crystal; symmetry; method; remark; result
F8 Na2 Ni1 Rh1; No. 65; r2SCAN+U; -; enthalpy of formation -2.31 eV/atom
HgAlICl4; C2/m; r2SCAN+rVV10; -; "size of the I NMR quadrupolar coupling C_Q 1092 MHz; highest nuclear quadrupole resonance frequency of iodine 299 MHz"
Ba2 Ir1 O4 Rb1; No. 139; r2SCAN shifted to the HSE06 gap; -; "calculated E_onset − E_g 0.37 eV; photon energy at which the direct absorption coefficient reaches 10 μm⁻¹ 2.87 eV; α_direct at λ = 589 nm 0.0082 per μm; ideal solar conversion efficiency of a 0.5 micron thick PV cell without phonon-assisted absorption 10.1 %"
Ba3Sr2Pd2; C2/m; DFT-r2SCAN; -; "size of the Pd NMR quadrupolar coupling C_Q 48.5 MHz; highest nuclear quadrupole resonance frequency of palladium 13.4 MHz"
Br8 Ca3 Pb1; No. 186; r2SCAN+rVV10; -; "calculated smallest direct band-gap energy E_g,dir 4.41 eV; calculated band gap including spin-orbit coupling 3.49 eV"
LaAu2AlGe; P4/nmm; DFT-r2SCAN; -; DOS at E_F 0.34 per eV per atom
Ca10 O24 P6 Te1; No. 147; DFT-r2SCAN; -; "energy above the ground-state hull 0.0 meV/atom; crystal binding energy relative to isolated atoms 5.81 eV/atom; density 3.35 g/cc; ΔE_f with SOC -3.089 eV/atom"
Sb2 Zn3; No. 113; DFT-r2SCAN; metallic, and in good metals electrons carry most of the heat; "B/G 2.03; longitudinal wave speed c_L 3.71 km s⁻¹; transverse acoustic velocity 2.02 km s⁻¹; average sound velocity 2.25 km s⁻¹; θ_Debye 235 K; minimum lattice thermal conductivity 0.53 W/(m·K)"